Formula & Case & Functional & Remark & Result \\
\hline
gas-phase reaction e + IrO2(OH)2 → IrO(OH)2 + O⁺ + 2e & - & B2GP-PLYP-D3(BJ)//ωB97X-D3(BJ) & not checked against measurements & thermochemical threshold at 0 K 16.91 eV \\
the aqueous half-reaction [Cu(C4H4O6)(H2O)3] + e⁻ ⇌ [Cu(C4H4O6)(H2O)2]⁻ + H2O & ligand, in any protonation state: L-tartrate & ωB97M-V/SMD//B3LYP-D4 with no outer waters and a literature proton hydration energy & this method missed its lab check; the method's mean absolute error on like measurements is 0.49 V & E° vs SHE 0.19 V \\
vacancy-compensated Nd-doped HfO2 (monoclinic, P21/c) with 12.5% Nd on cation sites and 3.12% vacancies on O sites & unstressed, disorder represented by a single Hf28Nd4O62 quasirandom cell & hybrid DFT (HSE06) & not checked against measurements & shortest cell edge in the pseudocubic setting 5.193 angstrom; intermediate pseudo-cubic cell parameter 5.224 angstrom; longest pseudocubic lattice parameter 5.348 angstrom \\
gaseous Zr(MeCp)2⁻ & quartet, anion of: bis(methylcyclopentadienyl)zirconium & PBE0-D3(BJ)//ωB97X-D3(BJ) & - & electronic energy of the doublet relative to the quartet 0.39 eV \\